Calculated properties

Within TASK, BeCd5Te6 (R3) is found to have a theoretical E_gap of 2.2 eV.
BaAgZn2Ga (Imm2) (at 1 GPa) was studied in AM05, where its theoretical E_gap equals 0.0 eV.
Within HSE06+D3(BJ), ZrTiSnS6 (P3m1) is found to have a theoretical smallest valence-to-conduction band gap at the same k-point of 1.199 eV, an arithmetic mean of the Voigt and Reuss shear moduli of 32.14 GPa, an E_VRH of 78.33 GPa, a C11 of 155.0 GPa, a C12 of 33.48 GPa and a C13 of 13.09 GPa.
Within SCAN, LiAgBiAsO6 (R3) is found to have a theoretical E_gap of 0.0 eV.